Task: estimate the AM05 result for Ga<sub>4</sub>P<sub>3</sub>Sb (Cm) (remark: doubtful: it includes the strain energy of another functional's geometry).
Answer: ΔE<sub>f</sub> -0.29 eV per atom

Q: What does r2SCAN give for the point defect Zn<sub>Hg</sub> (q = 0) in Cd<sub>2</sub>HgZnS<sub>4</sub> (P-4m2) (32-site supercell)?
A: The average outward displacement of the defect's nearest neighbors is -0.191 Å and the greatest distance moved by any host atom is 0.192 Å.